DFT results

LAK on r2SCAN geometries run on amorphous InGaZnO₄ quenched at 270 K/ps, O atom (bonded to 1 In, 1 Ga and 2 Zn at 1.88 to 2.29 Å), non-defective cell, melt-quench realization 2 (remark: such values missed their lab check; a learned potential made the glass) finished: quadrupole coupling C_Q of ¹⁷O = 3.66 MHz